Calculated properties

the SrNiSi<sub>3</sub>(100) surface (I4mm, no. 107) (8.3 Å thick film) was studied in DFT (r2SCAN), where its surface energy equals 0.96 J/m².

Within hybrid DFT (HSE06), the KLiBr<sub>2</sub>(010) surface (Cmcm, no. 63) (21.7 Å thick film) is found to have a mean nearest-neighbour distance of 2.712 angstrom, a slab thickness between the outermost nuclei of 20.49 angstrom and a minimum nearest-neighbour distance of 2.440 angstrom.

Within DFT (r2SCAN), nickel substituting for iron (NiFe) in Y<sub>2</sub>Mn<sub>3</sub>FeSi<sub>4</sub> (P-4m2, no. 115) (on 1 of 4 sublattice sites) is found to have a substitutional energy of -0.63 eV.

the Co<sub>4</sub>InO<sub>8</sub>(001) surface (F-43m, no. 216) (12.2 Å thick film) was studied in DFT (PBEsol) (remark: doubtful), where its surface energy equals 0.78 J/m².

Within PBEsol+D3(BJ), a thin film exposing the (010) face of AgAlTe<sub>2</sub> (around 9 Å thick, {110} surface in the parent cubic setting, substitutional Se on the outermost Te sites) is found to have an E<sub>vac</sub> − E<sub>CBM</sub> of 4.33 eV.

Within hybrid DFT (HSE06), KLiRhF<sub>6</sub> (P312, no. 149) (remark: doubtful: the run may have ended in a false, metastable or unconverged electronic or spin state) is found to have a computed bandgap of 0.00 eV.

LiScPdSn (F-43m) was studied in WC (remark: doubtful: it includes the strain energy of another functional's geometry), where its formation energy per atom equals -0.84 eV atom⁻¹.

Cu<sub>2</sub>HgSnSe<sub>3</sub>S (Cm, no. 8) was studied in AM05 (remark: doubtful: it includes the strain energy of another functional's geometry), where its formation energy per atom equals -0.27 eV atom⁻¹.

Mo<sub>3</sub>WReS<sub>9</sub>Te (Cm, no. 8) was studied in HSE06+D3(BJ), where its mean atomic volume equals 17.4 Å³/atom.

Within HSE03, a thin film exposing the (11-20) face of Sr<sub>2</sub>BiI (≈10-Å-thick layer with the outermost Bi substituted by Sb, indices in the ordered crystal's lattice basis) is found to have an ionization potential (IP) of 3.86 eV.

Within DFT (r2SCAN), the Co<sub>2</sub>MoSi<sub>3</sub>(11-20) surface (R3m, no. 160) (3.8 Å thick film) (remark: doubtful: it includes the strain energy of another functional's geometry) is found to have a surface energy of 2.27 J/m².

Within DFT (PBEsol), TaTi<sub>3</sub>C<sub>4</sub> (Cmmm, no. 65) is found to have a density of states N(E) averaged over approximately E<sub>F</sub> ± 0.4 eV of 0.235 states/eV per atom.

the Rb<sub>2</sub>TiCl<sub>4</sub>Br<sub>2</sub>(100) surface (I4/mmm, no. 139) (14.3 Å thick film) was studied in hybrid DFT (HSE06), where its surface energy equals 0.08 J/m².

Chevrel-phase Mo<sub>6</sub>TlS<sub>8</sub> was studied in v2-sregTM, where its density of states N(E) averaged over approximately E<sub>F</sub> ± 0.4 eV equals 0.616 states/eV per atom.

Fe<sub>5</sub>B<sub>2</sub>Ge (I4/mcm, no. 140) was studied in DFT (r2SCAN), where its formation energy per atom equals -0.16 eV atom⁻¹.

Within hybrid DFT (HSE06), a neutral missing cadmium atom (VCd) in CdO (Pm-3n, no. 223) (24-site supercell) is found to have a computed maximum gap around the Fermi energy of 0.824 eV, a computed occupied-unoccupied gap of 0.391 eV, a total spin magnetic moment of the cell of 2 μ_B and a highest spin moment of any atom of 0.349 μ_B. In experiments on undoped CdO (Fm-3m), the optical gap is 2.5 eV.